Computed values

Compound; Space group; Case; Functional; Remark; Result
the aqueous cleavage of the Si-Si bond of SiH(SiH3)2-SiH3 (a cluster model of silicon) by water; -; 2 further explicit waters, in pure water, direct path with no adduct; DLPNO-CCSD(T)/CBS//B3LYP-D4 plus ωB97M-V/SMD solvation; "this method missed its lab check; the change with temperature is unreliable"; "decadic logarithm of the Eyring–Polanyi rate per bond in s⁻¹ at 80 °C in neat water -13.4; decadic logarithm of the Eyring–Polanyi rate per bond in s⁻¹ at 160 °C in neat water -10.0"
aluminium nitride; -; (Ti(Al)–Ca(Al)) defect complex, charge +1, spin 1/2, about C1 symmetry, nucleus: N with 4 Al at 1.85 to 1.90 Å, 2.79 Å from the atom with the most spin; DD-PBE0 on HSE06 geometries; -; "a_iso(¹⁴N) 3.27 MHz; ¹⁴N anisotropic hyperfine constant b (A∥ = a + 2b) 3.06 MHz; CQ(¹⁴N) 0.09 MHz; Voronoi atomic spin population ρ 0.052 electrons"
amorphous SiO2 with 1.4 free OH per nm²; -; one impact of a neutral 50 eV Ar atom, incident along the normal, aimed at a point 0.1 Å from the highest Si atom, on a line that passes 1.28 Å from O at the top and 1.96 Å from H 0.1 Å above the top, slab at 0 K, depths below the host's highest atom, negative above it; r2SCAN molecular dynamics; "the slab is thin for this impact; one trajectory, not a mean; a learned potential made the glass"; "projectile depth in the 32.6 fs snapshot -0.12 angstrom; projectile depth in the 49.2 fs snapshot -0.52 angstrom; projectile depth in the 64.8 fs snapshot -1.00 angstrom; projectile depth in the 79.8 fs snapshot -1.46 angstrom"
indium(III) phosphide; F-43m; brittle cleavage parallel to the (111) crystallographic plane; DFT (r2SCAN); "this method missed its lab check; may depend on the slab's thickness; leaves out plastic flow and lattice trapping"; "ideally brittle (Griffith) mode I toughness, minimised over crack front orientation 0.419 MPa m^0.5; mode I critical stress intensity factor from the Griffith criterion, maximized over crack-front directions 0.423 MPa m^0.5"
non-crystalline In–Ga–Zn oxide with [In]:[Ga]:[Zn] = 1:3:6; -; "Ga atom (bonded to 5 O; 3.97 Å from the defect) at an O vacancy with one H 2.4 Å away (charge -1; as H on metal; the missing O was bonded to 2 In, 1 Ga and 1 Zn; the metals nearest to the vacant site are In at 1.7 Å, Ga at 1.9 Å, Zn at 2.3 Å, In at 2.6 Å and Zn at 3.4 Å)"; HSE06 on r2SCAN geometries; "such values missed their lab check; a learned potential made the glass; it may ionize in a larger cell; metals trap two of the electrons, and in HSE06 such forms are almost never as stable as charge +1"; ⁷¹Ga quadrupolar coupling constant C_Q 24.1 MHz
decomposition of Si3H8* to SiH3SiH2* + SiH3* on PF3-covered Co/Si-terminated CoSi(100) at 4.3 PF3/nm²; -; cell cross-section 1.17 nm^2; harmonic transition-state theory on rev-vdW-DF2; "this method missed its lab check on clean surfaces' barriers; only an estimate, as no saddle converged"; "log10 of the forward rate coefficient in s⁻¹ at 200 °C -1.4; log10 of the forward rate coefficient in s⁻¹ at 300 °C 1.1; log10 of the forward rate coefficient in s⁻¹ at 400 °C 2.8; log10 of the backward rate constant in site⁻¹ s⁻¹ at 300 °C and unit coverages -2.7; base-10 logarithm of the reaction probability per incident gas molecule at 300 °C, if not blocked by the layer -6.8"
bare monoclinic ZrO2(-111); -; I atom (bonded to Zr of the surface) of intact adsorbed SiH2I2, coverage 0.75 per nm²; HSE06 ΔSCF on r2SCAN+rVV10 geometries; "not checked against measurements; partly dissociated, with a bond stretched by over 18%; at best metastable, as a reacted form is lower"; I 3d5/2 BE shift (reference: I attached to Si in SiH2I2 vapor) -2.44 eV
a-InGaZnO4 cooled at a rate of 3 × 10¹² K/s; -; "O atom (bonded to 3 In and 1 Zn; 3.27 Å from the defect) at an O vacancy holding one H (charge -1; as H on metal; the missing O was bonded to 1 In, 1 Ga and 1 Zn; nearest metals Zn at 1.7 Å, In at 2.0 Å, Ga at 2.6 Å, Ga at 3.4 Å and Ga at 3.6 Å)"; DFT (r2SCAN); "not checked against measurements; a learned potential made the glass; metals trap two of the electrons, and in HSE06 such forms are almost never as stable as charge +1; without the cell's charged background, about 0.2 eV higher per unit of positive charge; with the core hole its sign may differ"; "initial-state O 1s core-level binding energy shift relative to the O average in the defect-free film -0.02 eV; initial-state chemical shift of the O 1s XPS binding energy from the same atom's defect-free value -0.04 eV"